Formula & Case & Functional & Remark & Result \\
\hline
the aqueous cleavage of the Hf-O bond of Hf(OSiH3)2(OH)-OSiH3 (a cluster model of a silicate of Hf) by H2O2 (keeping its O-O bond) & 3 further explicit waters, etchant at 1 mol/L, an alternative to the lowest path found, a path on which the metal first binds the new group & LC-ωPBE-D3(BJ)/SMD//B3LYP-D4 & this method missed its lab check; the metal has fewer neighbors than in many solids, so may react far more easily than its film; the metal may hold too few waters; ωB97M-V's barriers on metals are below measured ones; forms with a further bridge, which can be much lower, were left out & free energy of activation ΔG_act (25 °C, max. rise from reactants or any prior minimum) 55.9 kJ/mol \\
Si-H bond oxidation by HO2⁻ in water (Si cluster model SiH(SiH3)2-H) & multistep oxidation in 1 M etchant with 2 extra explicit solvent waters & r2SCAN-D4/SMD//B3LYP-D4 & this method missed its lab check & free energy of activation ΔG_act (25 °C, max. rise from reactants or any prior minimum) 39.3 kJ/mol; log10 of the pseudo-first-order Eyring rate constant per bond in s⁻¹ at 25 °C and 1 mol/L etchant 5.9 \\